First-principles data

* amorphous TiO2 with 4.1 OH per nm², inhibitor layer of acetylacetone (enol) (bound by Hacac + OH* → C5H7O2* + H2O), 1.46 nm² cell: ωB97M-V//r2SCAN+rVV10 (remark: r2SCAN+rVV10 missed its lab check on layers' densities and losses; one patch of a glass that a learned potential made; sensitive to the site) incremental reaction energy per molecule from 0 to 0.7 molecules per nm² -1.09 eV, incremental reaction energy per molecule from 0.7 to 1.4 molecules per nm² -0.70 eV, incremental reaction energy per molecule from 1.4 to 2 molecules per nm² -0.17 eV, incremental reaction energy per molecule from 2 to 2.7 molecules per nm² 0.07 eV
* amorphous SiO2 with 4.1 OH per nm², inhibitor layer of isopropanol (bound by iPrOH → C3H7O* + H*, opening a bond of the surface), 1.45 nm² cell: r2SCAN+rVV10 (remark: this method missed its lab check on layers' densities and losses; one more molecule would fit; one patch of a glass that a learned potential made; sensitive to the site; the slab has a lower form; this layer may not form) incremental reaction energy per molecule from 0.7 to 1.4 molecules per nm² -1.21 eV, incremental reaction energy per molecule from 1.4 to 2.1 molecules per nm² -0.44 eV
* clean W(110) surface, inhibitor layer of trichloro(propyl)silane (bound by Si(nPr)Cl3 → SiC3H7* + 3 Cl*), lateral cell area: 1.48 nm²: rev-vdW-DF2//r2SCAN+rVV10 (remark: r2SCAN+rVV10 missed its lab check on layers' densities and losses) incremental reaction energy per molecule from 0 to 0.7 molecules per nm² -4.98 eV, incremental reaction energy per molecule from 0.7 to 1.3 molecules per nm² -4.72 eV
* pristine TiN(100), inhibitor layer of ethanethiol (bound by EtSH → C2H5S* + ½ H2), lateral cell area: 1.78 nm²: optB88-vdW//r2SCAN+rVV10 (remark: r2SCAN+rVV10 missed its lab check on layers' densities and losses; its electronic state is in doubt) incremental reaction energy per molecule from 5 to 5.6 molecules per nm² -0.57 eV
* clean Cu₂O(111), ordered monolayer of the carboxylic acid C13H23F3O2 (R-COOH → RCOO* + H*, R = 12,12,12-trifluorododecyl, H* on a surface anion): BEEF-vdW on rev-vdW-DF2 geometries (remark: not checked against measurements; a non-stoichiometric surface may be more stable; a small difference, which magnifies errors; at one density or more, protons moved, so the layer isn't quite the equation's product; at one density or more, includes a rearrangement of the surface) ΔE_rxn per additional molecule for a coverage change from 2.15 to 3.23 nm⁻² (exothermic if negative) -2.5 eV
* bare Ru(0001) surface, ordered monolayer of the thiol C11H22S (R-SH → RS* + ½ H2, R = undec-10-enyl): rev-vdW-DF2 (remark: not checked against measurements; a small difference, which magnifies errors) ΔE_rxn per additional molecule for a coverage change from 3.97 to 4.54 nm⁻² (exothermic if negative) -3.0 eV, ΔE_rxn per additional molecule for a coverage change from 4.54 to 5.29 nm⁻² (exothermic if negative) -2.6 eV
* bare Pt(111), inhibitor layer of butanal (bound by butanal → C4H7O* + ½ H2), 1.67 nm² cell: RPBE//r2SCAN+rVV10 (remark: r2SCAN+rVV10 missed its lab check on layers' densities and losses) incremental reaction energy per molecule from 4.2 to 4.8 molecules per nm² 0.95 eV, incremental reaction energy per molecule from 4.8 to 5.4 molecules per nm² 1.73 eV, incremental reaction energy per molecule from 5.4 to 6 molecules per nm² 2.77 eV
* pristine TiC(100), inhibitor layer of butanethiol (bound by BuSH → C4H9S* + H*), lateral cell area: 1.21 nm²: rev-vdW-DF2//r2SCAN+rVV10 (remark: r2SCAN+rVV10 missed its lab check on layers' densities and losses) incremental reaction energy per molecule from 0 to 0.8 molecules per nm² -1.45 eV, incremental reaction energy per molecule from 0.8 to 1.6 molecules per nm² -1.39 eV, incremental reaction energy per molecule from 1.6 to 2.5 molecules per nm² -1.09 eV, incremental reaction energy per molecule from 2.5 to 3.3 molecules per nm² -0.73 eV
* amorphous Ta₂O₅ with 4.7 OH/nm², inhibitor layer of butanethiol (bound by BuSH + OH* → C4H9S* + H2O), lateral cell area: 1.27 nm²: HSE06-D3(BJ)//r2SCAN+rVV10 (remark: r2SCAN+rVV10 missed its lab check on layers' densities and losses; one patch of a glass that a learned potential made; the slab has a lower form) incremental reaction energy per molecule from 0 to 0.8 molecules per nm² -0.50 eV, incremental reaction energy per molecule from 0.8 to 1.6 molecules per nm² -0.25 eV, incremental reaction energy per molecule from 1.6 to 2.4 molecules per nm² -0.06 eV
* bare Au(111) surface, ordered monolayer of the phosphonic acid C8H19O3P (R-PO(OH)2 → RPO3* + H2, R = octyl): BEEF-vdW on rev-vdW-DF2 geometries (remark: not checked against measurements; without the herringbone reconstruction; a small difference, which magnifies errors) ΔE_rxn per additional molecule for a coverage change from 3.43 to 3.92 nm⁻² (exothermic if negative) 1.7 eV, ΔE_rxn per additional molecule for a coverage change from 3.92 to 4.58 nm⁻² (exothermic if negative) 2.0 eV
* clean AlN(101̄0), ordered monolayer of the thiol C12H26S (R-SH → RS* + H*, R = dodecyl, H* on a surface anion): r2SCAN+rVV10 on rev-vdW-DF2 geometries (remark: not checked against measurements; a small difference, which magnifies errors) ΔE_rxn per additional molecule for a coverage change from 2.59 to 3.24 nm⁻² (exothermic if negative) -4.0 eV, ΔE_rxn per additional molecule for a coverage change from 3.24 to 4.32 nm⁻² (exothermic if negative) -4.1 eV
* clean Mo(110) surface, inhibitor layer of butyltrihydroxysilane (bound by Si(nBu)(OH)3 → SiC4H11O3* + ½ H2), lateral cell area: 1.54 nm²: optB88-vdW//r2SCAN+rVV10 (remark: r2SCAN+rVV10 missed its lab check on layers' densities and losses) incremental reaction energy per molecule from 0 to 0.7 molecules per nm² -2.58 eV, incremental reaction energy per molecule from 0.7 to 1.3 molecules per nm² -2.77 eV, incremental reaction energy per molecule from 1.3 to 2 molecules per nm² -2.89 eV, incremental reaction energy per molecule from 2 to 2.6 molecules per nm² -2.90 eV, incremental reaction energy per molecule from 2.6 to 3.3 molecules per nm² -2.99 eV, incremental reaction energy per molecule from 3.3 to 3.9 molecules per nm² -2.80 eV
* bare α-Al2O3(0001), ordered monolayer of the sulfonic acid C18H38O3S (R-SO3H → RSO3* + H*, R = octadecyl, H* on a surface anion): rev-vdW-DF2 (remark: not checked against measurements; a small difference, which magnifies errors) ΔE_rxn per additional molecule for a coverage change from 2.56 to 3.41 nm⁻² (exothermic if negative) -4.7 eV, ΔE_rxn per additional molecule for a coverage change from 3.41 to 5.11 nm⁻² (exothermic if negative) -2.5 eV
* bare monoclinic HfO2(-111), ordered monolayer of the sulfonic acid C4H10O3S (R-SO3H → RSO3* + H*, R = butyl, H* on a surface anion): BEEF-vdW on rev-vdW-DF2 geometries (remark: not checked against measurements; a small difference, which magnifies errors) ΔE_rxn per additional molecule for a coverage change from 2.29 to 4.58 nm⁻² (exothermic if negative) -1.2 eV
* amorphous WO3 with 4.1 OH per nm² (a model of tungsten's native oxide), inhibitor layer of trimethoxy(propyl)silane (bound by Si(nPr)(OMe)3 + H* → SiC5H13O2* + CH4O), 1.46 nm² cell: rev-vdW-DF2//r2SCAN+rVV10 (remark: r2SCAN+rVV10 missed its lab check on layers' densities and losses; one patch of a glass that a learned potential made) incremental reaction energy per molecule from 0 to 0.7 molecules per nm² -0.84 eV, incremental reaction energy per molecule from 0.7 to 1.4 molecules per nm² -0.51 eV, incremental reaction energy per molecule from 1.4 to 2 molecules per nm² -0.59 eV, incremental reaction energy per molecule from 2 to 2.7 molecules per nm² 0.43 eV
* clean Cu(111) surface, inhibitor layer of (dimethylamino)dimethyl(octyl)silane (bound by SiMe2(nOct)(NMe2) → SiC12H28N* + ½ H2), lateral cell area: 1.48 nm²: RPBE//r2SCAN+rVV10 (remark: r2SCAN+rVV10 missed its lab check on layers' densities and losses) incremental reaction energy per molecule from 0 to 0.7 molecules per nm² 2.17 eV, incremental reaction energy per molecule from 0.7 to 1.3 molecules per nm² 2.41 eV, incremental reaction energy per molecule from 1.3 to 2 molecules per nm² 2.50 eV
* pristine C54-TiSi₂(001), inhibitor layer of butanal (bound by butanal → C4H7O* + H*), lateral cell area: 1.57 nm²: optB88-vdW//r2SCAN+rVV10 (remark: r2SCAN+rVV10 missed its lab check on layers' densities and losses; the slab has a lower form) incremental reaction energy per molecule from 1.3 to 1.9 molecules per nm² -1.78 eV, incremental reaction energy per molecule from 1.9 to 2.6 molecules per nm² -1.48 eV, incremental reaction energy per molecule from 2.6 to 3.2 molecules per nm² -1.34 eV, incremental reaction energy per molecule from 3.2 to 3.8 molecules per nm² -0.96 eV, incremental reaction energy per molecule from 3.8 to 4.5 molecules per nm² -0.60 eV
* hydroxylated wurtzite ZnO(0001), with 5.6 bridging OH per nm², inhibitor layer of aniline (bound by aniline + OH* → C6H6N* + H2O), 1.44 nm² cell: rev-vdW-DF2//r2SCAN+rVV10 (remark: r2SCAN+rVV10 missed its lab check on layers' densities and losses) incremental reaction energy per molecule from 0 to 0.7 molecules per nm² -0.02 eV, incremental reaction energy per molecule from 0.7 to 1.4 molecules per nm² -0.03 eV, incremental reaction energy per molecule from 1.4 to 2.1 molecules per nm² -0.11 eV, incremental reaction energy per molecule from 2.1 to 2.8 molecules per nm² -0.26 eV, incremental reaction energy per molecule from 2.8 to 3.5 molecules per nm² 0.36 eV, incremental reaction energy per molecule from 3.5 to 4.2 molecules per nm² 0.25 eV
* bare Co(0001) surface, ordered monolayer of the carboxylic acid C5H10O2 (R-COOH → RCOO* + ½ H2, R = butyl): r2SCAN+rVV10 on rev-vdW-DF2 geometries (remark: not checked against measurements; a small difference, which magnifies errors) ΔE_rxn per additional molecule for a coverage change from 3.81 to 4.76 nm⁻² (exothermic if negative) -1.4 eV, ΔE_rxn per additional molecule for a coverage change from 4.76 to 5.44 nm⁻² (exothermic if negative) -1.0 eV
* amorphous Si₃N₄ surface with 4.3 NH₂ nm⁻² and 4.3 NH nm⁻², inhibitor layer of butyltrihydroxysilane (bound by Si(nBu)(OH)3 + NH2* → SiC4H11O3* + NH3), lateral cell area: 1.16 nm²: r2SCAN+rVV10 (remark: this method missed its lab check on layers' densities and losses; one patch of a glass that a learned potential made; the slab has a lower form) incremental reaction energy per molecule from 0 to 0.9 molecules per nm² -1.64 eV, incremental reaction energy per molecule from 0.9 to 1.7 molecules per nm² -1.62 eV, incremental reaction energy per molecule from 1.7 to 2.6 molecules per nm² -1.49 eV, incremental reaction energy per molecule from 2.6 to 3.4 molecules per nm² -1.35 eV, incremental reaction energy per molecule from 3.4 to 4.3 molecules per nm² -0.95 eV
* clean monoclinic ZrO₂(1̄11), ordered monolayer of the amine C12H27N (R-NH2 → RNH2*, R = dodecyl): BEEF-vdW on rev-vdW-DF2 geometries (remark: not checked against measurements; a small difference, which magnifies errors) ΔE_rxn per additional molecule for a coverage change from 2.25 to 4.51 nm⁻² (exothermic if negative) -0.8 eV
* H/Si(100)-(2×1) (1 H on each dimer atom), ordered monolayer of the alkene C8H7F9 (Si-H* + R-CH=CH2 → Si-CH2CH2R*, R = 1H,1H,2H,2H-perfluorohexyl): rev-vdW-DF2 (remark: not checked against measurements; a small difference, which magnifies errors) ΔE_rxn per additional molecule for a coverage change from 2.26 to 3.38 nm⁻² (exothermic if negative) -1.8 eV